Relaxed structures from a DFT study of gaseous WCl4(OiPr)2; name: tetrachlorodiisopropoxotungsten

They can include metastable forms and fragments. An ion may have rearranged or come apart. Learned potentials proposed many of the starting structures.

The neutral form of WCl4(OiPr)2 (6 C, 4 Cl, 14 H, 2 O and 1 W atoms, singlet), relaxed in ωB97X-D3(BJ):
27
pbc="F F F"
W -0.188 0.085 0.78
Cl 1.535 0.888 -0.611
Cl -1.122 -1.061 -1.055
Cl -1.866 -0.696 2.133
Cl 0.72 1.198 2.567
C 3.088 -2.227 0.836
C 1.672 -2.354 0.299
C 1.043 -3.722 0.506
O 0.857 -1.385 0.97
H 3.466 -1.205 0.688
H 3.75 -2.927 0.304
H 3.116 -2.465 1.911
H 1.642 -2.077 -0.768
H 1.036 -3.986 1.574
H 1.623 -4.482 -0.04
H 0.01 -3.731 0.129
C -3.021 2.196 -1.116
C -1.511 2.282 -0.972
C -0.976 3.692 -0.785
O -1.133 1.51 0.175
H -3.338 2.743 -2.017
H -3.518 2.643 -0.241
H -3.34 1.148 -1.21
H -1.017 1.796 -1.83
H 0.115 3.675 -0.651
H -1.437 4.165 0.096
H -1.212 4.298 -1.673

The cation of WCl4(OiPr)2 (6 C, 4 Cl, 14 H, 2 O and 1 W atoms, charge +1, doublet), relaxed in ωB97X-D3(BJ):
27
pbc="F F F"
W -0.132 0.075 0.602
Cl 1.393 0.613 -1.268
Cl -0.632 -0.886 -1.62
Cl -1.877 -0.853 1.612
Cl 0.981 1.259 2.113
C 3.107 -2.299 1.023
C 1.759 -2.467 0.348
C 1.038 -3.765 0.664
O 0.906 -1.377 0.789
H 3.554 -1.324 0.78
H 3.788 -3.087 0.667
H 3.01 -2.391 2.115
H 1.847 -2.325 -0.742
H 0.904 -3.881 1.75
H 1.64 -4.609 0.296
H 0.056 -3.803 0.171
C -3.109 2.267 -0.986
C -1.597 2.401 -0.992
C -1.073 3.785 -0.655
O -1.071 1.48 0
H -3.532 2.92 -1.764
H -3.523 2.574 -0.013
H -3.417 1.233 -1.201
H -1.178 2.047 -1.949
H 0.027 3.8 -0.642
H -1.452 4.118 0.323
H -1.417 4.496 -1.421

The anion of WCl4(OiPr)2 (6 C, 4 Cl, 14 H, 2 O and 1 W atoms, charge -1, doublet), relaxed in ωB97X-D3(BJ):
27
pbc="F F F"
W -0.208 0.092 0.856
Cl 1.57 0.914 -0.591
Cl -1.163 -1.087 -1.049
Cl -1.94 -0.714 2.24
Cl 0.736 1.239 2.689
C 3.079 -2.207 0.8
C 1.64 -2.313 0.314
C 1.038 -3.703 0.468
O 0.851 -1.4 1.053
H 3.435 -1.173 0.684
H 3.731 -2.877 0.215
H 3.147 -2.487 1.864
H 1.583 -2.001 -0.743
H 1.061 -4.016 1.525
H 1.606 -4.435 -0.13
H -0.007 -3.695 0.125
C -2.998 2.173 -1.14
C -1.49 2.245 -0.936
C -0.953 3.665 -0.812
O -1.166 1.539 0.246
H -3.283 2.68 -2.077
H -3.522 2.66 -0.301
H -3.315 1.122 -1.191
H -0.98 1.728 -1.767
H 0.133 3.636 -0.639
H -1.432 4.184 0.034
H -1.153 4.232 -1.736

The neutral form of WCl3(OiPr)2 (6 C, 3 Cl, 14 H, 2 O and 1 W atoms, doublet), relaxed in ωB97X-D3(BJ):
26
pbc="F F F"
W 1.33 0.778 0.218
Cl 3.015 -0.176 -1.072
Cl 2.69 2.364 1.085
Cl -0.514 1.613 1.456
C -0.557 2.569 -3.069
C -0.801 1.774 -1.797
C -1.635 0.521 -2.004
O 0.48 1.396 -1.265
H -1.516 2.93 -3.472
H 0.084 3.439 -2.864
H -0.068 1.942 -3.83
H -1.267 2.409 -1.025
H -1.788 -0.001 -1.047
H -2.623 0.787 -2.409
H -1.137 -0.161 -2.712
C 1.305 -2.322 3.035
C 0.413 -1.439 2.179
C -0.592 -2.208 1.338
O 1.262 -0.678 1.303
H 1.85 -3.045 2.409
H 0.693 -2.876 3.762
H 2.037 -1.713 3.586
H -0.111 -0.695 2.802
H -1.258 -2.796 1.989
H -1.215 -1.514 0.754
H -0.076 -2.896 0.651

The cation of WCl3(OiPr)2 (6 C, 3 Cl, 14 H, 2 O and 1 W atoms, charge +1, singlet), relaxed in ωB97X-D3(BJ):
26
pbc="F F F"
W 0.269 0.252 0.161
Cl -1.381 -1.068 -0.635
Cl 2.371 0.024 -0.511
Cl -0.139 1.838 1.655
C -1.421 3.144 -2.114
C -0.791 1.798 -2.425
C 0.242 1.817 -3.536
O -0.134 1.328 -1.219
H -1.973 3.495 -2.998
H -2.13 3.068 -1.276
H -0.649 3.889 -1.869
H -1.567 1.038 -2.623
H 0.682 0.821 -3.688
H -0.245 2.122 -4.474
H 1.043 2.537 -3.312
C -0.214 -1.862 3.565
C 0.226 -2.239 2.162
C 1.496 -3.068 2.091
O 0.458 -1.01 1.427
H 0.588 -1.326 4.095
H -0.449 -2.778 4.126
H -1.117 -1.233 3.543
H -0.595 -2.73 1.612
H 1.325 -4.029 2.597
H 1.778 -3.275 1.048
H 2.327 -2.553 2.596

The anion of WCl3(OiPr)2 (6 C, 3 Cl, 14 H, 2 O and 1 W atoms, charge -1, triplet), relaxed in ωB97X-D3(BJ):
26
pbc="F F F"
W 0.363 -1.779 0.124
Cl 0.23 -1.993 -2.285
Cl 0.826 -4.061 0.286
Cl 0.501 -1.596 2.536
C -1.843 0.752 -1.246
C -2.286 -0.628 -0.772
C -3.693 -0.619 -0.182
O -1.399 -1.088 0.242
H -0.827 0.694 -1.665
H -2.52 1.135 -2.027
H -1.839 1.46 -0.4
H -2.249 -1.323 -1.627
H -3.966 -1.627 0.167
H -3.741 0.066 0.681
H -4.431 -0.295 -0.935
C 3.638 0.893 0.168
C 2.326 0.422 0.787
C 1.369 1.572 1.077
O 1.719 -0.479 -0.133
H 4.291 0.032 -0.045
H 4.17 1.577 0.851
H 3.445 1.419 -0.781
H 2.534 -0.111 1.73
H 0.443 1.183 1.525
H 1.821 2.291 1.781
H 1.118 2.101 0.142
